| Formula | Case | Theory | Remark | Result |
|---|---|---|---|---|
| gaseous Ru(chd)(CO) | name: carbonyl(1,3-cyclohexadiene)ruthenium | binary-encounter-Bethe (BEB) theory on Hartree-Fock orbitals with an ωB97M-V threshold | not checked against measurements | total ionisation cross section σ_ion for 8 eV electrons 0.107 Å² |
| gaseous ZrCl2(NH2) | name: amidodichlorozirconium | binary-encounter-Bethe (BEB) theory on G0W0 levels//ωB97X-D3(BJ) | not checked against measurements | total ionisation cross section σ_ion for 8 eV electrons 0.0976 Å²; total ionisation cross section σ_ion for 10 eV electrons 0.393 Å²; total ionisation cross section σ_ion for 12 eV electrons 0.818 Å²; total ionisation cross section σ_ion for 15 eV electrons 3.06 Å²; total ionisation cross section σ_ion for 20 eV electrons 6.58 Å²; total ionisation cross section σ_ion for 30 eV electrons 10.9 Å² |
| gaseous RhCp(SMe2) | name: (cyclopentadienyl)(dimethyl sulfide)rhodium | binary-encounter-Bethe (BEB) theory on G0W0 levels//ωB97X-D3(BJ) | not checked against measurements; a ground state's spin is unsure | total ionisation cross section σ_ion for 8 eV electrons 0.831 Å²; total ionisation cross section σ_ion for 10 eV electrons 2.66 Å²; total ionisation cross section σ_ion for 12 eV electrons 4.80 Å²; total ionisation cross section σ_ion for 15 eV electrons 8.58 Å²; total ionisation cross section σ_ion for 20 eV electrons 15.2 Å²; total ionisation cross section σ_ion for 30 eV electrons 24.3 Å² |
| gaseous Bi(OtBu) | name: (tert-butoxo)bismuth | binary-encounter-Bethe (BEB) theory on G0W0 levels//ωB97X-D3(BJ) | not checked against measurements | total ionisation cross section σ_ion for 8 eV electrons 0.0684 Å²; total ionisation cross section σ_ion for 10 eV electrons 0.787 Å²; total ionisation cross section σ_ion for 12 eV electrons 1.78 Å²; total ionisation cross section σ_ion for 15 eV electrons 3.88 Å²; total ionisation cross section σ_ion for 20 eV electrons 8.07 Å²; total ionisation cross section σ_ion for 30 eV electrons 13.8 Å² |